DFT results

Compound & Space group & Case & Method & Remark & Result \\
\hline
CuSrO2 & Cmcm, orthorhombic & -2% biaxial strain in the (010) plane & WC & - & strain energy Es 6.348 meV atom⁻¹; ⟨σ∥⟩ (tension positive) -3.692 GPa \\
RuPt & P4/mmm & - & mBEEF & - & average DOS within approximately ±0.2 eV of the Fermi level 1.257 states/eV per atom; average band velocity magnitude at EF 5.271 10⁵ m/s \\
AlIn2YN4 & Pmm2, orthorhombic & - & PBEsol & - & polycrystalline shear wave velocity 2.890 km s⁻¹; θD^el 396.1 K \\
ScHg2CuSe4 & I-4, tetragonal & - & evGW@r2SCAN & - & calculated smallest direct gap 1.193 eV \\
AlTiHf2 & Fm-3m, cubic & - & SCAN+rVV10 & - & total magnetic moment per atom 0.58 Bohr magnetons per atom \\
ordered HgSe0.5S0.5 & Cmmm, orthorhombic & - & PBEsol+D3 & - & formation energy from the elements -0.22 eV atom⁻¹ \\
Al3CuZr3Si2 & P-62m, hexagonal & - & HSE06 & - & calculated band gap Eg 0.00 eV \\
Hf2Lu2O5Se2 & I4/mmm, tetragonal & - & PBEsol & - & average electron effective mass 0.60 m_e \\
C3IN & P21/m, monoclinic & - & r2SCAN+D3(BJ) & - & formation energy from the elements 0.71 eV atom⁻¹ \\
Al3Cu2Y & P6/mmm, hexagonal & - & HSE06 & doubtful: it includes the strain energy of another functional's geometry & formation energy from the elements -0.48 eV atom⁻¹ \\
Be3Fe & P4/mmm, tetragonal & +1.6% uniaxial strain along [110], other dimensions held & PBEsol+DMFT & not the ground state & calculated band gap Eg 0.00 eV \\
MgScGaO4 & Imma & - & PBEsol & - & incompressibility 173 GPa \\
In3Lu2La & P4/mmm, tetragonal & - & PBEsol & without LO-TO splitting & highest phonon wavenumber at q = 0 (without LO–TO splitting) 127 1/cm \\
Rb2PBr5 & I4mm, tetragonal & - & PBEsol+D3(BJ) & - & formation energy from the elements -1.33 eV atom⁻¹ \\
ScTlFr2Cl6 & Fm-3m, cubic & - & r²SCAN & - & calculated smallest direct gap 3.849 eV \\
TiZnO3 & Pnma, orthorhombic & on the lattice of ZnZrO3 & HSE06+BSE & - & binding energy Eb of the lowest-energy direct exciton 0.420 eV; RI at 589 nm (incl. excitons) 2.643 \\